Calculated properties

Formula  Symmetry  Case  Theory  Remark  Result  experiment
TiNiGe  F-43m  on the lattice of TiNiSn  GGA-PBEsol  -  largest spin moment on one atom 0.000 μB; Poisson's ratio (Hill average) 0.185; longitudinal speed of sound in a polycrystal 5.301 km/s; transverse speed of sound in a polycrystal 3.294 km/s; elastic Debye temperature 422.0 K  -
zincblende AlP  F-43m  +3.6% [110] uniaxial strain  r²SCAN  without LO-TO splitting  highest zone-center phonon 438 cm-1  unstrained AlP (F-43m): zone-centre TO phonon 54.6 meV, or 440 cm⁻¹ (300 K)